Calculated properties

crystal; system; theory; remark; Al–P bond length at the defect (64-site supercell, single k-point) [Å]
zinc telluride; P-for-Te substitution next to an Al-for-Zn substitution, defect charge 0, point group C3v; RPBE at r2SCAN's lattice; "the defect has a further local mode, which wasn't calculated; further local modes may be missing"; 2.343